Computed values

[r2SCAN+rVV10] slab of Si(111) whose top-layer atoms are each capped with one H, etch step (*Si)SiBr3 + HBr(g) → *SiH + SiBr4(g) (HBr breaking the last Si-Si back bond; once the site has reacted with 2 HBr), 1.15 nm² supercell (remark: this method missed its lab check on barriers; may include the relief of strain in an etched pit): activation energy of the reverse reaction starting from the adsorbed products = 2.80 eV
[DD-PBE0 on HSE06 geometries] HfZrO4 (Pc), substitutional S impurity at the O site, polar orthorhombic phase, Hf and Zr in alternate (001) planes, charge +1, spin 1/2, on the O site with 2 Hf and 1 Zr at a mean 2.11 Å, about C1 symmetry, nucleus: O with 2 Hf at 2.05 to 2.26 Å and 1 Zr at 2.17 Å, 2.74 Å from the atom with the most spin (remark: this charge is never the stable one): ¹⁷O A_iso = -27.0 MHz, uniaxial hyperfine constant b of the oxygen-17 nucleus (A∥ = a + 2b) = -18.0 MHz, ¹⁷O CQ = 2.05 MHz, net spin within the atom's Voronoi cell = 0.111 electrons
[r2SCAN+rVV10//rev-vdW-DF2] reaction Hf(N(CH3)2)3* → Hf(N(CH3)2)2* + N(CH3)2* on Si-terminated HfSi(210) (axes b < c < a) (remark: this method puts whole depositions too far uphill): surface reaction energy ΔE, each adsorbate in its own cell = 0.99 eV
[B2GP-PLYP-D3(BJ)//ωB97X-D3(BJ)] the gas-phase dissociation P(OH)(OiPr)2 → P(OiPr)2 + OH (remark: not checked against measurements): bond dissociation energy at 0 K = 4.37 eV